Relaxed structures from a DFT study of these cases:
- the Al-Co pair (Al on Cu's site and Co on Cu's site) in Cu (Fm-3m); 108-site supercell
- Al on Cu's site in Cu (Fm-3m); 108-site supercell
- Co on Cu's site in Cu (Fm-3m); 108-site supercell

They can include metastable forms, forms that only their symmetry keeps from distorting, and reference structures, such as a clean host or a free molecule. Many lattices were held, and may come from another functional. Learned potentials proposed many of the starting structures, and made any amorphous part.

A supercell with Co in place of Cu (1 Co and 107 Cu atoms, net moment 2.2 μB), relaxed in r2SCAN:
108
Lattice="0 0 10.7158 10.7158 0 0 0 10.7158 0" pbc="T T T"
Cu -0.001 0 0
Cu 3.573 0 0
Co 7.144 0 0
Cu 1.786 1.786 0
Cu 5.355 1.789 0
Cu 8.932 1.789 0
Cu 0 3.572 0
Cu 3.571 3.572 0
Cu 7.144 3.571 0
Cu 1.786 5.358 0
Cu 5.358 5.358 0
Cu 8.93 5.358 0
Cu 0 7.143 0
Cu 3.571 7.143 0
Cu 7.144 7.145 0
Cu 1.786 8.93 0
Cu 5.355 8.927 0
Cu 8.932 8.927 0
Cu 1.786 0 1.786
Cu 5.355 0 1.789
Cu 8.932 0 1.789
Cu 0.001 1.787 1.787
Cu 3.571 1.787 1.787
Cu 7.144 1.789 1.789
Cu 1.786 3.572 1.786
Cu 5.357 3.573 1.787
Cu 8.931 3.573 1.787
Cu 0 5.358 1.786
Cu 3.572 5.358 1.786
Cu 7.144 5.358 1.786
Cu 1.786 7.144 1.786
Cu 5.357 7.143 1.787
Cu 8.931 7.143 1.787
Cu 0.001 8.929 1.787
Cu 3.571 8.929 1.787
Cu 7.144 8.927 1.789
Cu 0 0 3.572
Cu 3.571 0 3.572
Cu 7.144 0 3.571
Cu 1.786 1.786 3.572
Cu 5.357 1.787 3.573
Cu 8.931 1.787 3.573
Cu 0 3.572 3.572
Cu 3.572 3.572 3.572
Cu 7.144 3.572 3.572
Cu 1.786 5.358 3.572
Cu 5.358 5.358 3.572
Cu 8.93 5.358 3.572
Cu 0 7.144 3.572
Cu 3.572 7.144 3.572
Cu 7.144 7.143 3.572
Cu 1.786 8.93 3.572
Cu 5.357 8.929 3.573
Cu 8.931 8.929 3.573
Cu 1.786 0 5.358
Cu 5.358 0 5.358
Cu 8.93 0 5.358
Cu 0 1.786 5.358
Cu 3.572 1.786 5.358
Cu 7.144 1.786 5.358
Cu 1.786 3.572 5.358
Cu 5.358 3.572 5.358
Cu 8.93 3.572 5.358
Cu 0 5.358 5.358
Cu 3.572 5.358 5.358
Cu 7.144 5.358 5.358
Cu 1.786 7.144 5.358
Cu 5.358 7.144 5.358
Cu 8.93 7.144 5.358
Cu 0 8.93 5.358
Cu 3.572 8.93 5.358
Cu 7.144 8.93 5.358
Cu 0 0 7.143
Cu 3.571 0 7.143
Cu 7.144 0 7.145
Cu 1.786 1.786 7.144
Cu 5.357 1.787 7.143
Cu 8.931 1.787 7.143
Cu 0 3.572 7.144
Cu 3.572 3.572 7.144
Cu 7.144 3.572 7.143
Cu 1.786 5.358 7.144
Cu 5.358 5.358 7.144
Cu 8.93 5.358 7.144
Cu 0 7.144 7.144
Cu 3.572 7.144 7.144
Cu 7.144 7.143 7.143
Cu 1.786 8.93 7.144
Cu 5.357 8.929 7.143
Cu 8.931 8.929 7.143
Cu 1.786 0 8.93
Cu 5.355 0 8.927
Cu 8.932 0 8.927
Cu 0.001 1.787 8.929
Cu 3.571 1.787 8.929
Cu 7.144 1.789 8.927
Cu 1.786 3.572 8.93
Cu 5.357 3.573 8.929
Cu 8.931 3.573 8.929
Cu 0 5.358 8.93
Cu 3.572 5.358 8.93
Cu 7.144 5.358 8.93
Cu 1.786 7.144 8.93
Cu 5.357 7.143 8.929
Cu 8.931 7.143 8.929
Cu 0.001 8.929 8.929
Cu 3.571 8.929 8.929
Cu 7.144 8.927 8.927

A supercell with Al in place of Cu and Co in place of Cu (1 Al, 1 Co and 106 Cu atoms, net moment 2.1 μB), relaxed in r2SCAN:
108
Lattice="0 0 10.7158 10.7158 0 0 0 10.7158 0" pbc="T T T"
Cu 0.009 0.001 0
Al 7.139 0.005 0
Cu 1.788 1.791 0
Cu 5.346 1.797 0
Cu 8.942 1.793 0
Cu 0.005 3.577 0
Cu 3.567 3.576 0
Cu 7.145 3.577 0
Cu 1.788 5.356 0
Cu 5.353 5.356 0
Cu 8.934 5.359 0
Cu 0.008 7.136 0
Cu 3.567 7.139 0
Cu 7.142 7.135 0
Cu 1.785 8.926 0
Cu 5.35 8.917 0
Co 8.941 8.918 0
Cu 3.567 10.715 0
Cu 1.788 0.002 1.791
Cu 5.345 0.002 1.8
Cu 8.942 0.003 1.799
Cu 0.006 1.791 1.791
Cu 3.568 1.791 1.79
Cu 7.142 1.799 1.8
Cu 1.787 3.575 1.789
Cu 5.353 3.576 1.79
Cu 8.934 3.574 1.79
Cu 0.003 5.356 1.789
Cu 3.568 5.357 1.789
Cu 7.142 5.355 1.791
Cu 1.787 7.14 1.789
Cu 5.353 7.138 1.791
Cu 8.933 7.137 1.793
Cu 0.007 8.926 1.793
Cu 3.57 8.926 1.79
Cu 7.14 8.918 1.799
Cu 0.006 0.001 3.578
Cu 3.567 0 3.578
Cu 7.143 0.001 3.579
Cu 1.787 1.789 3.575
Cu 5.353 1.79 3.576
Cu 8.934 1.79 3.576
Cu 0.003 3.575 3.575
Cu 3.569 3.575 3.575
Cu 7.143 3.577 3.578
Cu 1.785 5.358 3.574
Cu 5.355 5.357 3.575
Cu 8.932 5.356 3.576
Cu 0.003 7.141 3.576
Cu 3.569 7.141 3.575
Cu 7.142 7.138 3.578
Cu 1.788 8.928 3.576
Cu 5.354 8.925 3.576
Cu 8.934 8.926 3.573
Cu 1.787 0 5.358
Cu 5.353 0 5.358
Cu 8.934 -0.001 5.358
Cu 0.003 1.789 5.358
Cu 3.569 1.789 5.358
Cu 7.144 1.791 5.358
Cu 1.786 3.574 5.358
Cu 5.355 3.575 5.358
Cu 8.932 3.574 5.358
Cu 0.002 5.358 5.358
Cu 3.57 5.358 5.358
Cu 7.144 5.357 5.358
Cu 1.786 7.142 5.358
Cu 5.355 7.141 5.358
Cu 8.932 7.141 5.358
Cu 0.003 8.928 5.358
Cu 3.57 8.928 5.358
Cu 7.145 8.926 5.358
Cu 0.006 0.001 7.138
Cu 3.567 0 7.138
Cu 7.143 0.001 7.137
Cu 1.787 1.789 7.141
Cu 5.353 1.79 7.14
Cu 8.934 1.79 7.14
Cu 0.003 3.575 7.14
Cu 3.569 3.575 7.141
Cu 7.143 3.577 7.138
Cu 1.785 5.358 7.142
Cu 5.355 5.357 7.141
Cu 8.932 5.356 7.14
Cu 0.003 7.141 7.14
Cu 3.569 7.141 7.14
Cu 7.142 7.138 7.138
Cu 1.788 8.928 7.14
Cu 5.354 8.925 7.14
Cu 8.934 8.926 7.143
Cu 1.788 0.002 8.924
Cu 5.345 0.002 8.916
Cu 8.942 0.003 8.917
Cu 0.006 1.791 8.924
Cu 3.568 1.791 8.925
Cu 7.142 1.799 8.916
Cu 1.787 3.575 8.927
Cu 5.353 3.576 8.925
Cu 8.934 3.574 8.926
Cu 0.003 5.356 8.927
Cu 3.568 5.357 8.927
Cu 7.142 5.355 8.924
Cu 1.787 7.14 8.927
Cu 5.353 7.138 8.924
Cu 8.933 7.137 8.923
Cu 0.007 8.926 8.923
Cu 3.57 8.926 8.926
Cu 7.14 8.918 8.917

A supercell with Al in place of Cu and Co in place of Cu (1 Al, 1 Co and 106 Cu atoms, net moment 2.2 μB), relaxed in r2SCAN:
108
Lattice="0 0 10.7158 10.7158 0 0 0 10.7158 0" pbc="T T T"
Cu 0.009 0 0
Co 3.567 0 0
Al 7.141 0 0
Cu 1.782 1.794 0
Cu 5.352 1.801 0
Cu 8.941 1.796 0
Cu 0.003 3.578 0
Cu 3.567 3.575 0
Cu 7.145 3.579 0
Cu 1.785 5.358 0
Cu 5.353 5.358 0
Cu 8.934 5.358 0
Cu 0.003 7.138 0
Cu 3.567 7.141 0
Cu 7.145 7.136 0
Cu 1.782 8.922 0
Cu 5.352 8.914 0
Cu 8.941 8.919 0
Cu 1.782 0 1.794
Cu 5.352 0 1.801
Cu 8.941 0 1.796
Cu 0.001 1.791 1.791
Cu 3.569 1.793 1.793
Cu 7.147 1.799 1.799
Cu 1.784 3.576 1.789
Cu 5.355 3.577 1.792
Cu 8.934 3.577 1.791
Cu 0.002 5.358 1.789
Cu 3.569 5.358 1.788
Cu 7.144 5.358 1.791
Cu 1.784 7.14 1.789
Cu 5.355 7.139 1.792
Cu 8.934 7.139 1.791
Cu 0.001 8.924 1.791
Cu 3.569 8.923 1.793
Cu 7.147 8.917 1.799
Cu 0.003 0 3.578
Cu 3.567 0 3.575
Cu 7.145 0 3.579
Cu 1.784 1.789 3.576
Cu 5.355 1.792 3.577
Cu 8.934 1.791 3.577
Cu 0.003 3.575 3.575
Cu 3.568 3.575 3.575
Cu 7.144 3.577 3.577
Cu 1.785 5.358 3.574
Cu 5.355 5.358 3.576
Cu 8.932 5.358 3.576
Cu 0.003 7.141 3.575
Cu 3.568 7.14 3.575
Cu 7.144 7.138 3.577
Cu 1.784 8.926 3.576
Cu 5.355 8.924 3.577
Cu 8.934 8.925 3.577
Cu 1.785 0 5.358
Cu 5.353 0 5.358
Cu 8.934 0 5.358
Cu 0.002 1.789 5.358
Cu 3.569 1.788 5.358
Cu 7.144 1.791 5.358
Cu 1.785 3.574 5.358
Cu 5.355 3.576 5.358
Cu 8.932 3.576 5.358
Cu 0.002 5.358 5.358
Cu 3.569 5.358 5.358
Cu 7.143 5.358 5.358
Cu 1.785 7.142 5.358
Cu 5.355 7.14 5.358
Cu 8.932 7.14 5.358
Cu 0.002 8.927 5.358
Cu 3.569 8.928 5.358
Cu 7.144 8.925 5.358
Cu 0.003 0 7.138
Cu 3.567 0 7.141
Cu 7.145 0 7.136
Cu 1.784 1.789 7.14
Cu 5.355 1.792 7.139
Cu 8.934 1.791 7.139
Cu 0.003 3.575 7.141
Cu 3.568 3.575 7.14
Cu 7.144 3.577 7.138
Cu 1.785 5.358 7.142
Cu 5.355 5.358 7.14
Cu 8.932 5.358 7.14
Cu 0.003 7.141 7.141
Cu 3.568 7.14 7.14
Cu 7.144 7.138 7.138
Cu 1.784 8.926 7.14
Cu 5.355 8.924 7.139
Cu 8.934 8.925 7.139
Cu 1.782 0 8.922
Cu 5.352 0 8.914
Cu 8.941 0 8.919
Cu 0.001 1.791 8.924
Cu 3.569 1.793 8.923
Cu 7.147 1.799 8.917
Cu 1.784 3.576 8.926
Cu 5.355 3.577 8.924
Cu 8.934 3.577 8.925
Cu 0.002 5.358 8.927
Cu 3.569 5.358 8.928
Cu 7.144 5.358 8.925
Cu 1.784 7.14 8.926
Cu 5.355 7.139 8.924
Cu 8.934 7.139 8.925
Cu 0.001 8.924 8.924
Cu 3.569 8.923 8.923
Cu 7.147 8.917 8.917

A supercell with Al in place of Cu and Co in place of Cu (1 Al, 1 Co and 106 Cu atoms, net moment 2.2 μB), relaxed in r2SCAN:
108
Lattice="0 0 10.7158 10.7158 0 0 0 10.7158 0" pbc="T T T"
Cu 3.565 -0.001 0.001
Cu 1.787 1.79 0.001
Cu 5.346 1.797 0.001
Cu 0.006 3.578 0.001
Cu 3.567 3.577 0.001
Cu 7.142 3.58 0.002
Cu 1.786 5.358 0.001
Cu 5.353 5.358 0.001
Cu 8.934 5.359 0.001
Cu 0.005 7.139 0.001
Cu 3.567 7.139 0
Cu 7.143 7.137 0.001
Cu 1.786 8.925 0.001
Cu 5.346 8.918 0
Cu 8.941 8.918 0.001
Cu 0.008 10.714 0.002
Al 7.142 10.714 0.002
Cu 1.787 0 1.79
Cu 8.941 0 1.797
Cu 0.003 1.79 1.789
Cu 3.569 1.79 1.79
Cu 7.144 1.797 1.797
Cu 1.787 3.575 1.788
Cu 5.353 3.576 1.79
Cu 8.934 3.575 1.789
Cu 0.003 5.359 1.788
Cu 3.569 5.359 1.788
Cu 7.144 5.359 1.79
Cu 1.787 7.141 1.788
Cu 5.353 7.141 1.79
Cu 8.934 7.141 1.79
Cu 0.004 8.925 1.79
Cu 3.569 8.925 1.79
Cu 7.142 8.917 1.798
Cu 5.345 10.714 1.798
Cu 3.567 0 3.576
Cu 1.787 1.789 3.573
Cu 5.353 1.79 3.573
Cu 8.934 1.79 3.576
Cu 0.004 3.576 3.573
Cu 3.569 3.575 3.574
Cu 7.143 3.578 3.575
Cu 1.786 5.358 3.574
Cu 5.355 5.358 3.575
Cu 8.932 5.359 3.573
Cu 0.003 7.141 3.574
Cu 3.569 7.141 3.575
Cu 7.144 7.139 3.576
Cu 1.787 8.927 3.575
Cu 5.353 8.925 3.575
Cu 8.934 8.925 3.573
Cu 0.006 10.714 3.575
Cu 7.142 10.714 3.577
Cu 0.006 1.788 5.354
Cu 3.569 1.788 5.358
Cu 7.14 1.789 5.353
Cu 1.788 3.575 5.356
Cu 5.354 3.576 5.357
Cu 8.931 3.578 5.354
Cu 0.003 5.36 5.356
Cu 3.57 5.359 5.358
Cu 7.143 5.36 5.356
Cu 1.787 7.142 5.358
Cu 5.355 7.141 5.358
Cu 8.932 7.141 5.358
Cu 0.004 8.926 5.357
Cu 3.569 8.927 5.358
Cu 7.143 8.924 5.357
Cu 1.788 10.715 5.356
Cu 5.352 10.714 5.357
Cu 8.933 10.712 5.353
Cu 3.567 0 7.139
Cu 1.784 1.789 7.141
Cu 5.356 1.79 7.141
Co 8.933 1.789 7.139
Cu 0.005 3.577 7.141
Cu 3.569 3.575 7.141
Cu 7.141 3.579 7.139
Cu 1.787 5.359 7.142
Cu 5.355 5.359 7.141
Cu 8.932 5.356 7.141
Cu 0.003 7.141 7.141
Cu 3.569 7.141 7.141
Cu 7.144 7.139 7.139
Cu 1.787 8.927 7.141
Cu 5.353 8.925 7.141
Cu 8.934 8.928 7.141
Cu 0.007 10.713 7.139
Cu 7.14 10.712 7.137
Cu 0.007 1.79 8.929
Cu 3.569 1.79 8.925
Cu 7.141 1.797 8.923
Cu 1.788 3.576 8.929
Cu 5.352 3.577 8.927
Cu 8.933 3.579 8.929
Cu 0.004 5.36 8.929
Cu 3.569 5.359 8.928
Cu 7.142 5.36 8.927
Cu 1.787 7.141 8.928
Cu 5.353 7.14 8.926
Cu 8.934 7.141 8.925
Cu 0.005 8.924 8.927
Cu 3.568 8.925 8.926
Cu 7.142 8.917 8.92
Cu 1.788 10.714 8.927
Cu 5.345 10.714 8.92
Cu 8.94 10.713 8.923
Cu 8.941 1.797 10.713
